Simulation summary

Task: estimate the HSE06 result for Ga4VO8 (C2/m) (remark: the magnetic order is undecided).
Answer: maximum local magnetic moment 0.80 μB, saturation magnetic polarisation Js 0.08 T and energy gain of the FM state over the most stable alternative spin configuration 0.0 meV per magnetic atom

Q: What does r2SCAN+rVV10 give for CuZnCoFeS4 (Pc)?
A: The maximum local magnetic moment is 3.47 μB, the saturation magnetic polarisation Js is 0.16 T and the energy gain of the FM state over the most stable alternative spin configuration is -259 meV per magnetic atom.